Q: What does DFT (PBEsol) give for Ag₁₂InSn₂ in #87?
A: The V/N is 17.7 Å3/atom.

Task: estimate the PBEsol+U result for CaLaGdCu₆ in #191.
Answer: V/N 18.8 Å3/atom

Q: What does rev-vdW-DF2 give for Ba₂CN₂H₂ in #164?
A: The V/N is 20.3 Å3/atom.

Task: estimate the SevenNet-l3i5+D3(BJ) (machine-learned potential) result for COSe in #160 ((101̄0) plane strained biaxially by +3%).
Answer: V/N 27.6 Å3/atom

Task: estimate the DFT (PBEsol) result for Nb₂Fe₃Co in #194 (8 GPa).
Answer: V/N 12.0 Å3/atom

Task: estimate the rev-vdW-DF2 result for AlPSe in #11.
Answer: V/N 25.0 Å3/atom

Q: What does DFT (PBEsol) give for Mn3Pt5 in P2/m (+1% biaxial strain in the (001) plane)?
A: The V/N is 14.4 Å3/atom.

Q: What does DFT (PBEsol) give for Hf₂Co₂Cu in #127?
A: The V/N is 14.7 Å3/atom.